Calculated properties

- ordered Hf0.25Ti0.75O2 [Immm]: M08-HX calculated maximum bandgap in the neighbourhood of the Fermi energy 6.894 eV, calculated energy gap between occupied and unoccupied states 6.894 eV
- MgCd3Pt6Si2 [R3m]: DFT (r2SCAN) atomic volume 16.5 Å³/atom
- CuPtZr4 [I422]: r²SCAN+SOC D(E) averaged from about 0.2 eV below to about 0.2 eV above E_F 1.024 states/eV per atom
- BrO2SrTl [P2_1/m], (0 1 0) surface plane, 4.4 Å slab: TASK valence band maximum below the vacuum level 6.04 eV
- Ga4AlSb5 [I-4m2]: PET-OMAD-S (machine-learned potential) (remark: without LO-TO splitting) highest phonon wavenumber at q = 0 (without LO–TO splitting) 327 cm^-1
- K4O4Th [C2/m]: DFT (PBEsol) incompressibility 31 GPa
- S2Se2SnW, Te substituting for Se (TeSe) (2-fold site) in a sheet, with 12.5% tellurium: hybrid DFT (HSE06) (remark: doubtful) workfunction 5.92 eV
- Ca2MnO4 [Pbam], (0 1 0) surface plane, 4.6 Å slab: r²SCAN+rVV10 electron affinity 2.71 eV
- ClO3Tl [R3m], (11-20) surface plane, 11.9 Å slab: DFT (PBEsol) electron affinity 2.46 eV
- AlGa2InSb4 [P-4m2], Pb substituting for In (PbIn), site fraction 1/4: hybrid DFT (HSE06) calculated maximum bandgap in the neighbourhood of the Fermi energy 0.350 eV, calculated energy gap between occupied and unoccupied states 0.000 eV
- Co3IrPt2Ti2 [C2/m]: MACE-MPA-0 (machine-learned potential) atomic volume 13.6 Å³/atom
- Bi3Se3Te [P2_1/m], (0 1 0) surface plane, 4.0 Å slab: hybrid DFT (HSE06) D(E) averaged from about 0.2 eV below to about 0.2 eV above E_F 0.169 states/eV per atom
- C8Ta5Ti3 [C222], W substituting for Ti (WTi) (site 2 of 2), site fraction 1/6: r²SCAN+D3(BJ)-ATM+SOC (remark: doubtful: it includes the strain energy of another functional's geometry) substitution energy E_sub 2.68 eV
- Hf3ZrS2Se6 [P3m1], neutral Se-on-S antisite (site 2 of 2), 36-atom cell: HSE06+D3(BJ) calculated maximum bandgap in the neighbourhood of the Fermi energy 0.976 eV, calculated energy gap between occupied and unoccupied states 0.976 eV
- Y4CNO2 [I4/mmm], neutral Y vacancy (next to 1 C, 1 N and 4 O), 32-atom cell, from the pure elements: MS0 (remark: doubtful: it includes the strain energy of another functional's geometry) E_form 1.91 eV
- Y4RhNi [C2/c], (001) surface, 10.1 Å film: DFT (r2SCAN) mean distance to the closest neighbouring atom 2.699 Å, vertical distance between the film's topmost and bottommost nuclei 8.650 Å, shortest interatomic distance 2.576 Å
- BaSbO2Cl [Cmcm], (100) surface, 8.7 Å film: hybrid DFT (HSE06) γ_surf 0.66 J/m2
- PdAuAg4 [C2/m], (100) surface, 12.8 Å film: AM05 (remark: doubtful) workfunction 4.08 eV
- IrP2 [P2_1/c], Ni substituting for Ir (NiIr), site fraction 1/12: hybrid DFT (HSE06) substitution energy E_sub 2.33 eV
- Ga3PSb2 [R3], In substituting for Ga (InGa) (site 3 of 4), site fraction 1/24: PBEsol0+SOC calculated maximum bandgap in the neighbourhood of the Fermi energy 0.657 eV, calculated energy gap between occupied and unoccupied states 0.657 eV
- O12UY6 [R-3]: DSH calculated maximum bandgap in the neighbourhood of the Fermi energy 5.279 eV, calculated energy gap between occupied and unoccupied states 5.279 eV
- AlNbO5Sr [C2/c], Sn substituting for Al (SnAl), site fraction 1/4: DFT (r2SCAN) total magnetic moment per cell 1 Bohr magnetons, largest atomic spin magnetic moment 0.110 Bohr magnetons
- InPd2Sr [P6_3/mmc], (11-20) surface plane, 9.2 Å slab: GAM (remark: doubtful) D(E) averaged from about 0.2 eV below to about 0.2 eV above E_F 0.418 states/eV per atom
- W2C [P-31m], Ti substituting for W, 1 in 18: DFT (r2SCAN) D(E) averaged from about 0.4 eV below to about 0.4 eV above E_F 0.496 states/eV per atom